DFT results

Q: What does r2SCAN+rVV10 give for atomic Cl adsorbed on hydroxylated tetragonal SrTiO3(001), SrO-ended, with 3.3 OH that bridge two Sr and 3.3 lattice OH per nm² (coverage 0.83 per nm²) (remark: the real surface's reconstruction is left out; the surface is metastable, as it has a lower form; a bond of the surface opens)?
A: The d_min(Cl_ads-Sr_surf) is 2.89 Å.

Q: What does r2SCAN+rVV10 give for one Kr atom in C₉₆H₅₄ model of a-C:H at 36 at% H (at one cell's lowest site, centred 2.34 Å from the nearest atom of the undisturbed glass, closest contact Kr to H 2.44 Å, at rest) (remark: the glass is a bond-switching model)?
A: The highest harmonic vibrational wavenumber of the guest in the rigid glass is 150 cm-1, the 2nd highest harmonic vibrational wavenumber of the guest in the rigid glass is 100 cm-1 and the 3rd highest harmonic frequency of the guest (host atoms fixed) is 80 cm-1.

Task: estimate the DFT-HSE06 result for Rh_Pt in free-standing monolayer 1T-PtSe₂ (remark: such sites, shapes and spins missed their lab check).
Answer: total magnetic moment (spin only) in charge state +1 2 μ_B, total magnetic moment (spin only) in charge state 0 1 μ_B, d_min(Rh–Se) in charge state 0 2.49 Å, q_Bader(Rh), charge state 0 0.29 e, total magnetic moment (spin only) in charge state -1 0.0 μ_B and d_min(Rh–Se) in charge state -1 2.48 Å

Task: estimate the r2SCAN on r2SCAN+rVV10 geometries result for intact adsorbed HexSH on bare W(110) (coverage 0.88 per nm²) (remark: at best metastable, as a reacted form is lower).
Answer: adsorbate-modified work function 3.87 eV

Q: What does rev-vdW-DF2 give for the reaction 5/3 CuAl2(s) + AlH(CH3)2(g) → 2/3 Al4C3(s) + 5/3 CuAl(s) + 7/2 H2(g) (remark: this method missed its lab check, putting depositions too far uphill)?
A: The ZPE-uncorrected reaction energy (electronic energies only) is -0.55 eV, the ΔrG at 200 °C, pi = 1 bar for every gas is -1.90 eV, the ΔrG at 300 °C, pi = 1 bar for every gas is -2.07 eV and the ΔrG at 400 °C, pi = 1 bar for every gas is -2.25 eV.

Q: What does PBEsol ΔSCF on r2SCAN+rVV10 geometries give for a surface Hf atom (bonded to 6 O, and to O of the adsorbate; 2.0 Å below the adsorbate-free surface's top heavy atom) beside the adsorbed product of the step O-HfI3* + H2O → O-HfI2(OH)* + HI (earlier: HfI4 binds at O-H and loses I as HI) on hydroxylated m-HfO₂(1̄11) slab with 2.3 singly coordinated and 2.3 bridge-bonded OH groups per nm² of surface (coverage 0.76 per nm²) (remark: its lab check passed, but had no case like this; the product may have lower forms; less sure for a transition metal in a compound)?
A: The Hf 4f7/2 relative binding energy (substrate line set to zero) is 0.07 eV.

Task: estimate the dielectric-dependent range-separated hybrid r2SCAN result for P substituting for Te in free-standing monolayer GaTe (remark: the defect holds the carrier little better than the perfect sheet does; such values missed their lab check).
Answer: (+1/0) donor level above the valence band 0.26 eV, (+1/0) donor level below the conduction band 2.58 eV and charge-state transition energy E(+1/0) on the absolute vacuum scale -5.83 eV

Task: estimate the optB88-vdW//rev-vdW-DF2 result for an adlayer of Me-amd on Si-terminated CoSi2(111) (1.12 nm² cell, Me-amd: N,N'-dimethylacetamidinate) (remark: not checked against measurements).
Answer: mean formation energy per adsorbate at 0.9 per nm², referenced to CH₄(g), NH₃(g) and H₂(g) 2.93 eV, mean formation energy per adsorbate at 1.8 per nm², referenced to CH₄(g), NH₃(g) and H₂(g) 3.04 eV, mean formation energy per adsorbate at 2.7 per nm², referenced to CH₄(g), NH₃(g) and H₂(g) 3.17 eV and mean formation energy per adsorbate at 3.6 per nm², referenced to CH₄(g), NH₃(g) and H₂(g) 3.46 eV

Task: estimate the DFT-r2SCAN result for an additional F atom in a-Ti₃₅Si₂₂N₄₃ (mean over cells, without zero-point energy) (remark: not checked against measurements; the glass itself settled at a site, which makes this unsure; for H in metallic glasses such barriers are mostly above the measured ones; a learned potential made the glass).
Answer: activation energy for diffusion 2.54 eV

Task: estimate the RPBE//rev-vdW-DF2 result for SiH₂Cl* → SiH₂* + Cl* on the Si-terminated NbSi₂(101̄2) surface.
Answer: energy barrier for the surface reaction from the adsorbed initial state 0.29 eV

Task: estimate the HSE06 ΔSCF on r2SCAN geometries result for a Zn atom (neighbours O at 1.96, 2.00 and 2.03 Å; H at 1.66 Å; nearest metal Zn at 3.04 Å; 1.66 Å from the defect) at interstitial H (charge -1; as H on metal; nearest metals Zn at 1.7 Å, Zn at 1.7 Å, Ga at 2.8 Å, Ga at 3.0 Å and Ga at 3.4 Å) in amorphous In-Ga-Zn oxide (In:Ga:Zn = 1:3:2) (remark: not checked against measurements; a learned potential made the glass; usually not the lowest form at this charge; without the cell's charged background, about 0.2 eV higher per unit of positive charge).
Answer: EB(Zn 2p) − ⟨EB(Zn 2p, defect-free film)⟩ 0.29 eV

Q: What does DFT-r2SCAN give for an O atom (bonded to 3 Ga; 2.43 Å from the defect) at interstitial H (charge -1; as H on metal; nearest metals Zn at 1.6 Å, Ga at 1.8 Å, Ga at 2.7 Å, Ga at 3.4 Å and Ga at 3.4 Å) in amorphous In-Ga-Zn oxide (In:Ga:Zn = 1:4:1) (remark: such values missed their lab check; a learned potential made the glass; usually not the lowest form at this charge)?
A: The ¹⁷O quadrupole coupling constant (C_Q) is 5.52 MHz and the electric field gradient asymmetry parameter is 0.32.

Task: estimate the LAK with a full core hole on r2SCAN geometries result for an O atom (of a hydroxyl; neighbours Zn at 2.01 Å (which has 4 O), Zn at 2.12 Å (4 O), In at 2.14 Å (5 O); H at 1.011 Å; 1.01 Å from the defect) at interstitial H (charge +1; as a hydroxyl; nearest metals Zn at 2.3 Å, Zn at 2.4 Å, Zn at 2.4 Å, In at 2.5 Å and Zn at 2.6 Å) in amorphous mixed oxide of indium, gallium and zinc in the atomic proportions 1:1:4 (1 eV broadening, energy scale calibrated to ZnO's measured peak) (remark: such values missed their lab check; a learned potential made the glass; includes a lasting rearrangement of the glass).
Answer: O K-edge absorption onset at a cross section of 0.25 Mb 533.24 eV, centroid energy of the O K-edge absorption spectrum between 528 and 548 eV 539.68 eV, O K-edge XAS peak position (1st of 2 peaks) 538.8 eV and O K-edge photoabsorption peak location (no. 2 of 2) 545.9 eV

Task: estimate the LAK result for Si on Mo's site in a stack of amorphous Al2O3 between Mo(110) electrodes (in the electrode's outer plane at interface 1, at a site bonded to 3 Al + 10 Mo, 8.9×10¹³ per cm²) (remark: one site in one model; includes a wider rearrangement of the stack; not checked against measurements).
Answer: formation energy at the electrode's Fermi level (against Si and bcc Mo) -0.50 eV

Task: estimate the rev-vdW-DF2//r2SCAN+rVV10 result for the etch step *AlCl + *OH + HCl(g) → *AlCl-Cl + H2O(g) (HCl turning OH into H2O) on chlorinated α-Al2O3(0001), with 5.1 terminal Cl and 5.1 bridging OH per nm² (1.37 nm² cell) (remark: not checked against measurements; includes a rearrangement after desorption; the product is barely a minimum).
Answer: ΔE_des of the gaseous product -0.06 eV

Task: estimate the ωB97M-V//ωB97X-D3(BJ) result for the electron-attachment-induced cleavage of vapor-phase SnHI₃ into neutral SnHI₂ and the atomic iodine anion (remark: not checked against measurements).
Answer: thermodynamic threshold energy at 0 K -0.52 eV

Task: estimate the RPBE//rev-vdW-DF2 result for the surface reaction CH₃NH₂_ads → CH₃_ads + NH₂_ads at the Al/Co-terminated (110) surface of CoAl (remark: not checked against measurements).
Answer: energy of reaction with all species adsorbed separately -0.11 eV

Q: What does optB88-vdW//rev-vdW-DF2 give for the reaction SiH2Cl2* → SiH2Cl* + Cl* on Si-terminated PtSi(011) (axes b < a < c) (remark: the same calculation in rev-vdW-DF2 missed its lab check)?
A: The energy barrier for the surface reaction from the adsorbed initial state is 0.52 eV and the transition-state energy relative to the gas-phase reactant is 0.06 eV.

Q: What does r2SCAN with HSE06 band edges give for an interstitial Li atom in Cu2 O1 (space group Pn3̄m) (remark: a lower state may be missing; spin-orbit coupling matters here, and is left out; may be too deep; the carriers probably lie mostly on the host's atoms; only probably shallow)?
A: The (+1/0) donor level above the valence band is 1.87 eV and the (+1/0) donor level below the conduction band is 0.17 eV.

Task: estimate the r2SCAN+rVV10 result for the exposed (010) plane of monoclinic ZrO₂ (P21/c) (with water at a chemical potential of -1.5 eV from a free molecule's energy at 0 K, lowest termination found) (remark: not checked against measurements).
Answer: surface energy 1.62 J/m² and water coverage 0 H2O per nm²

Task: estimate the DFT-r2SCAN result for an O atom (bonded to 2 In, 1 Ga and 1 Zn; 3.35 Å from the defect) at an O vacancy (charge +2; the missing O was bonded to 1 In, 1 Ga and 1 Zn; nearest metals Zn at 2.0 Å, In at 2.3 Å, Ga at 2.5 Å, Zn at 3.1 Å and In at 3.3 Å) in a-InGaZnO₄ (cooling rate 270 K/ps) (remark: such values missed their lab check; a learned potential made the glass; the sign means little, as η is near 1).
Answer: ¹⁷O quadrupole coupling constant (C_Q) 0.97 MHz and electric field gradient asymmetry parameter 0.94

Task: estimate the ωB97M-V/SMD//B3LYP-D4 result for Si-O bond hydrolysis (Ga silicate cluster: Si(OH)₃-OGa(OH)₂(H₂O), acid: H₃O⁺, solvent: water) (3 further explicit waters, etchant at 1 mol/L, associative path) (remark: this method missed its lab check; the change with temperature is unreliable; the metal has fewer neighbors than in many solids, so may react far more easily than its film; the metal may hold too few waters; forms with a further bridge, which can be much lower, were left out).
Answer: activation free energy at 80 °C (largest rise from the reactants or any earlier minimum) 63.1 kJ/mol, lg(k/s⁻¹) per bond from Eyring theory at 80 °C and c(etchant) = 1 mol/L 3.5, activation free energy at 160 °C (largest rise from the reactants or any earlier minimum) 82.4 kJ/mol and lg(k/s⁻¹) per bond from Eyring theory at 160 °C and c(etchant) = 1 mol/L 3.0

Task: estimate the DFT-r2SCAN result for Re vacancy (V_Re) diffusion in Re (space group P6₃/mmc) (self-diffusion).
Answer: diffusion activation energy at the equilibrium vacancy concentration 4.92 eV

Q: What does RPBE ΔSCF on r2SCAN+rVV10 geometries give for an N atom (bonded to H, 2 C and Zr) of intact adsorbed Zr(NMe2)4 on H/Ru(0001) (1 ML, fcc hollow) (coverage 0.99 per nm²) (remark: its lab check passed, but had no case like this; partly dissociated, with a bond stretched by over 18%; a bond of the surface opens)?
A: The N 1s XPS peak position on a Fermi-referenced binding-energy scale calibrated with one measured line is 399.22 eV.